DFT results

Ti in place of one Mo atom 3.0 Å below the Mo(100) surface was studied in RPBE on rescaled rev-vdW-DF2 geometries (remark: the same calculation in rev-vdW-DF2 missed its lab check on pure metals), where its substitution energy (Ti taken from solid Ti, Mo returned to solid Mo) equals -0.84 eV and its segregation energy (from the like site 4.6 Å deep, negative if this site is favored) equals -0.33 eV.
one Sb atom in Pt(111) (substitutional site, top surface layer) was studied in BEEF-vdW on rescaled rev-vdW-DF2 geometries (remark: the same calculation in rev-vdW-DF2 missed its lab check on pure metals), where its substitution energy (Sb taken from gaseous SbH3 minus 3/2 H2, Pt returned to solid Pt) equals -3.07 eV and its segregation energy (from the like site 4.6 Å deep, negative if this site is favored) equals -0.95 eV.
Within r²SCAN+rVV10 on rescaled rev-vdW-DF2 geometries, Al substituting for one Ni atom at a depth of 0.3 Å in Ni/Si-terminated NiSi(111) (unit cell with b < a < c) (remark: the same calculation in rev-vdW-DF2 missed its lab check on pure metals) is found to have a substitution energy (Al taken from solid Al, Ni returned to ferromagnetic solid Ni) of 0.79 eV and a segregation energy (from the like site 4.0 Å deep, negative if this site is favored) of -1.23 eV.
Within r²SCAN+rVV10 on rescaled rev-vdW-DF2 geometries, Ni in place of one Al atom 5.3 Å below the Al-terminated Al3Ta(110) surface (remark: the same calculation in rev-vdW-DF2 missed its lab check on pure metals) is found to have a substitution energy (Ni taken from ferromagnetic solid Ni, Al returned to solid Al) of 0.42 eV.
C in place of one Ni atom 4.3 Å below the Al-terminated NiAl(100) surface (C relaxes off the site) was studied in RPBE on rescaled rev-vdW-DF2 geometries (remark: the same calculation in rev-vdW-DF2 missed its lab check on pure metals; the clean slab may be magnetic; run without spin, though it may be magnetic), where its substitution energy (C taken from gaseous CH4 minus 2 H2, Ni returned to ferromagnetic solid Ni) equals 4.87 eV.
Within rev-vdW-DF2, Cu substituting for one Co atom at a depth of 0.2 Å in Al/Co-terminated CoAl(110) (remark: this method missed its lab check on pure metals) is found to have a substitution energy (Cu taken from solid Cu, Co returned to ferromagnetic solid Co) of -0.11 eV and a segregation energy (from the like site 4.1 Å deep, negative if this site is favored) of -1.10 eV.
Within RPBE on rescaled rev-vdW-DF2 geometries, a substitutional sulfur impurity on a host site 2.3 Å below the stepped (10-15) face of ruthenium (remark: the same calculation in rev-vdW-DF2 missed its lab check on pure metals; metastable, as the impurity lies over 1 eV lower away from the site) is found to have a substitution energy (S taken from gaseous H2S minus H2, Ru returned to solid Ru) of 1.76 eV and a segregation energy (from the like site 3.9 Å deep, negative if this site is favored) of -0.51 eV.
Within r²SCAN+rVV10 on rescaled rev-vdW-DF2 geometries, W in place of one Al atom 4.0 Å below the Al-terminated Al3Ti(110) surface (remark: the same calculation in rev-vdW-DF2 missed its lab check on pure metals) is found to have a substitution energy (W taken from solid W, Al returned to solid Al) of 1.16 eV.